Computed values

formula  symmetry  case  method  remark  result
NiCaSb2  P4/nmm  neutral vacancy on the calcium sublattice, 32-site supercell  PBEsol+DMFT  -  largest lasting magnetic moment of any d shell in the paramagnetic regime 0.070 μ_B; maximum instantaneous local moment of a d shell 0.963 μ_B
Ni5Al  P-62m  (10-10) surface, 7.4 Å film  PBEsol+DMFT  -  largest lasting magnetic moment of any d shell in the paramagnetic regime 0.429 μ_B; maximum instantaneous local moment of a d shell 1.011 μ_B; quasiparticle mass renormalisation 2.377
Mn2TmGe2  I4/mmm  (100) slab, 3.9 Å thick  PBEsol+DMFT  -  largest lasting magnetic moment of any d shell in the paramagnetic regime 3.092 μ_B; maximum instantaneous local moment of a d shell 3.339 μ_B
Sn4Cu2Ni  C2/m  -  PBEsol+DMFT  -  largest lasting magnetic moment of any d shell in the paramagnetic regime 0.023 μ_B; maximum instantaneous local moment of a d shell 0.945 μ_B; quasiparticle mass renormalisation 1.068
Sr3Mn2FeO9  P3m1  Sc substituting for Sr (site 2 of 3), 1 in 9  PBEsol+DMFT  -  largest lasting magnetic moment of any d shell in the paramagnetic regime 3.912 μ_B; maximum instantaneous local moment of a d shell 4.041 μ_B
NiNaO6I  P312  -  PBEsol+DMFT  -  largest lasting magnetic moment of any d shell in the paramagnetic regime 0.014 μ_B; maximum instantaneous local moment of a d shell 1.178 μ_B
Ba2TaNbO6  Fm-3m  -  PBEsol+DMFT  -  largest lasting magnetic moment of any d shell in the paramagnetic regime 0.376 μ_B; maximum instantaneous local moment of a d shell 1.585 μ_B
Mg7ScRh2Ag6  I4mm  -  PBEsol+DMFT  -  largest lasting magnetic moment of any d shell in the paramagnetic regime 0.044 μ_B; maximum instantaneous local moment of a d shell 1.041 μ_B; quasiparticle mass renormalisation 1.016
nickel trialuminide  Pnma  iron incorporated on the aluminum sublattice (3-fold site), 8.33% Fe-doped  PBEsol+DMFT  -  largest lasting magnetic moment of any d shell in the paramagnetic regime 0.268 μ_B; maximum instantaneous local moment of a d shell 1.660 μ_B
LiNi2IO6  R3  -  PBEsol+DMFT  -  largest lasting magnetic moment of any d shell in the paramagnetic regime 1.839 μ_B; maximum instantaneous local moment of a d shell 1.894 μ_B
CrAu8  I4/mmm  (110) surface, 12.2 Å film  PBEsol+DMFT  -  largest lasting magnetic moment of any d shell in the paramagnetic regime 4.489 μ_B; maximum instantaneous local moment of a d shell 4.549 μ_B
AgNi3La2Si4  P-4m2  -  PBEsol+DMFT  -  largest lasting magnetic moment of any d shell in the paramagnetic regime 0.120 μ_B; maximum instantaneous local moment of a d shell 1.014 μ_B
Cu2Co3Ru3  Pmm2  -  PBEsol+DMFT  -  largest lasting magnetic moment of any d shell in the paramagnetic regime 0.817 μ_B; maximum instantaneous local moment of a d shell 1.627 μ_B; quasiparticle mass renormalisation 1.838
SnHgCu2Te4  I-42m  molybdenum incorporated on the tin sublattice, 1 of 4 replaced  PBEsol+DMFT  -  largest lasting magnetic moment of any d shell in the paramagnetic regime 1.513 μ_B; maximum instantaneous local moment of a d shell 2.233 μ_B
CoMnVS4  Cm  -  PBEsol+DMFT  -  largest lasting magnetic moment of any d shell in the paramagnetic regime 1.002 μ_B; maximum instantaneous local moment of a d shell 2.060 μ_B; quasiparticle mass renormalisation 2.110
Sc2MnGe2  P4/mbm  Mo substituting for Mn, 1 in 6  PBEsol+DMFT  not the ground state  largest lasting magnetic moment of any d shell in the paramagnetic regime 3.279 μ_B; maximum instantaneous local moment of a d shell 3.479 μ_B